Calculated properties

Within RPBE on rescaled r2SCAN geometries, an unsupported (111) film with a thickness of 0.64 nm, made of TaN [Fm-3m] (5 atomic layers, both faces Ta-terminated, 300 K, current along [10-1]) (remark: not checked against measurements) is found to have a ballistic conductance per unit width at E − EF = -0.2 eV of 4.54 G₀/nm, a ballistic conductance per unit width at E − EF = -0.1 eV of 4.97 G₀/nm, a ballistic conductance per unit width at E − EF = +0.1 eV of 7.34 G₀/nm and a ballistic conductance per unit width at E − EF = +0.2 eV of 7.82 G₀/nm.
the reaction Mo(C6H6)2* → Mo(cyclo[CCHCHCHCHCH])(C6H6)* + H* on Mo(321) precovered with 10.8 O per nm² (1.67 nm² cell) was studied in RPBE//rev-vdW-DF2 (remark: includes a transfer of charge that depends on the cell, and is probably overstated; an adsorbed state may be short-lived; it may split as it lands), where its reaction barrier measured from the adsorbed reactant equals 1.22 eV.
gas-phase abstraction from SiHCl3 by GeH3 to form SiHCl2 and GeH3Cl was studied in transition-state theory with Eckart tunneling on ωB97M-V//ωB97X-D3(BJ), where its log10 k at 100 °C (high-pressure limit, k in cm³ molecule⁻¹ s⁻¹) equals -26.1, its log10 k at 200 °C (high-pressure limit, k in cm³ molecule⁻¹ s⁻¹) equals -23.2, its log10 k at 300 °C (high-pressure limit, k in cm³ molecule⁻¹ s⁻¹) equals -21.3 and its log10 k at 400 °C (high-pressure limit, k in cm³ molecule⁻¹ s⁻¹) equals -20.0.
An unsupported (110) film with a thickness of 1.11 nm, made of TaC [Fm-3m] (7 atomic layers, 300 K, current along [1-10]) was studied in RPBE on rescaled r2SCAN geometries (remark: not checked against measurements), where its ballistic conductance per unit width at E − EF = -0.2 eV equals 8.73 G₀/nm, its ballistic conductance per unit width at E − EF = -0.1 eV equals 8.42 G₀/nm, its ballistic conductance per unit width at E − EF = +0.1 eV equals 9.13 G₀/nm and its ballistic conductance per unit width at E − EF = +0.2 eV equals 9.03 G₀/nm.
One impact of a neutral 50 eV Ar atom on rearranged amorphous SiO2 with F (incident along the normal, aimed at a point 0.1 Å from the highest Si atom, on a line that passes 0.89 Å from F 0.8 Å above the top and 0.10 Å from Si 0.4 Å below the top, slab at 0 K, depths below the host's highest atom, negative above it) was studied in r2SCAN molecular dynamics (remark: one trajectory, not a mean; a learned potential made the glass), where its E_kin,proj(t = 0.8 fs) equals 50.01 eV, its E_kin,proj(t = 5 fs) equals 49.89 eV, its E_kin,proj(t = 9.2 fs) equals 48.37 eV, its E_kin,proj(t = 13.6 fs) equals 39.47 eV, its E_kin,proj(t = 18.7 fs) equals 25.36 eV and its E_kin,proj(t = 24.7 fs) equals 11.44 eV.
A Ga atom (bonded to 4 O; 2.87 Å from the defect) at interstitial H (charge -1; as H on metal; nearest metals Ga at 1.6 Å, Zn at 2.2 Å, Zn at 2.8 Å, Ga at 2.9 Å and Ga at 3.0 Å) in amorphous Ga-Zn oxide (Ga:Zn = 5:1) was studied in HSE06 on r2SCAN geometries (remark: such values missed their lab check; a learned potential made the glass; usually not the lowest form at this charge), where its ⁷¹Ga quadrupole coupling constant (C_Q) equals 25.8 MHz.
Within optB88-vdW//rev-vdW-DF2, acac* + CH3CH2OH* → Hacac* + CH3CH2O* on Cu(111) (Hacac: acetylacetone (enol), acac: acetylacetonate) (remark: the same calculation in rev-vdW-DF2 missed its lab check; a lower minimum lies just before the saddle) is found to have an E_act vs. separately adsorbed reactants of 0.05 eV.
TaBr5 on the C2H5-modified Al3Ta(110) slab (aluminum termination, initial C2H5 surface density 5.0 per nm²) (1.4 nm² cell) was studied in optB88-vdW//rev-vdW-DF2 (remark: the same calculation in rev-vdW-DF2 missed its lab check on clean surfaces), where its ΔE_ads (negative for stable adsorption) equals -0.72 eV.
Within DFT (r2SCAN), an In atom (bonded to 5 O; 3.56 Å from the defect) at an O vacancy (charge +2; the missing O was bonded to 4 In; nearest metals In at 2.3 Å, In at 2.4 Å, In at 2.6 Å, In at 2.7 Å and Ga at 3.3 Å) in a-In–Ga–Zn–O with cation ratio In:Ga:Zn = 3:2:1 (remark: not checked against measurements; a learned potential made the glass; the structure isn't a minimum in HSE06; without the cell's charged background, about 0.2 eV higher per unit of positive charge; with the core hole its sign may differ) is found to have an initial-state In 1s core-level binding energy shift relative to the In average in the defect-free film of -0.36 eV and an initial-state indium 1s core-electron binding energy minus that of the same atom without the defect of 0.04 eV.
Within DFT (r2SCAN), W [Pm-3n] (A15 structure, in tension along [111], other stresses relaxed) is found to have a transverse strain ε_[1-10] under an applied tensile strain of 1% of -0.3 %, a transverse strain ε_[1-10] under an applied tensile strain of 2.5% of -0.8 %, a transverse strain ε_[1-10] under an applied tensile strain of 5% of -1.6 %, a transverse strain ε_[1-10] under an applied tensile strain of 7.5% of -2.4 %, a transverse strain ε_[1-10] under an applied tensile strain of 10% of -3.1 % and a transverse strain ε_[1-10] under an applied tensile strain of 12.5% of -3.8 %.
Within HISS, C on O's site in hexagonal La2O3 [P-3m1] (net spin 1 μB at charge +1 and 2 μB at charge 0, in a metastable form at charge 0) (remark: one charge is never the lowest (negative U); such values missed their lab check) is found to have a reorganization energy in charge state +1, from the optimized geometry of charge state 0 of 1.23 eV, a S (q = +1, from the q = 0 geometry) of 50, a ħΩ (charge +1, +1/0 configuration coordinate) of 20 meV and a ħΩ (charge 0, +1/0 configuration coordinate) of 21 meV.
Within DFT (r2SCAN), an O atom (bonded to 3 In and 1 Zn; 3.69 Å from the defect) at interstitial H (charge +1; as a hydroxyl; nearest metals Zn at 2.4 Å, In at 2.6 Å, In at 2.7 Å, In at 3.0 Å and In at 3.1 Å) in amorphous In-Zn oxide (In:Zn = 5:1) (remark: such values missed their lab check; a learned potential made the glass) is found to have a NQCC C_Q for ¹⁷O of 3.61 MHz and a quadrupolar asymmetry parameter ηQ of 0.16.
Within r2SCAN ΔSCF, an In atom (with a share of the trapped electrons; neighbours O at 2.18, 2.24, 2.29 and 2.33 Å; nearest metal In at 3.00 Å; 2.67 Å from the defect) at an O vacancy holding one H (charge -1; as H on metal; the missing O was bonded to 3 In and 1 Ga; nearest metals In at 2.1 Å, In at 2.2 Å, Ga at 2.5 Å, In at 2.7 Å and In at 3.6 Å) in amorphous ternary oxide containing indium and gallium in a mole ratio of 3 to 1 (remark: not checked against measurements; a learned potential made the glass; it may ionize in a larger cell; metals trap two of the electrons, and in HSE06 such forms are almost never as stable as charge +1; without the cell's charged background, about 0.2 eV higher per unit of positive charge) is found to have an In 3d chemical shift in binding energy, referenced to the average of all In sites in the defect-free film of -0.64 eV.
Within r2SCAN with HSE06 band edges, a Ni(i) center in InAlP2 [P-4m2] (remark: a lower state may be missing; such peaks were too low in GaN) is found to have a luminescence band maximum for radiative capture of an electron by the defect with charge +1 of 1.40 eV.
A Pb(Al) center in MgAl2O4 spinel (with the pure elements as reservoirs) was studied in hybrid DFT (HSE06) (remark: not checked against measurements), where its defect formation enthalpy with the Fermi energy at midgap equals 8.49 eV, its stable charge state q at midgap EF equals 1 e, its charge-state +1 formation energy (EF at the VB maximum) equals 4.90 eV, its charge-state -1 formation energy (EF at the VB maximum) equals 12.96 eV and its charge-state -2 formation energy (EF at the VB maximum) equals 20.08 eV.
Within HISS, an N vacancy near the interface of SiO2 on Si3N4 (model 2) (2.2 Å into the amorphous Si3N4 from interface 2, at a site bonded to 3 Si) (remark: one site in one model; not converged with the cell's size; the same calculation in HSE06 missed its lab check) is found to have a Hubbard U of the defect level, U_eff, with q = +2 as the middle charge state of -2.19 eV and a Hubbard U of the defect level, U_eff, with q = +1 as the middle charge state of 2.90 eV.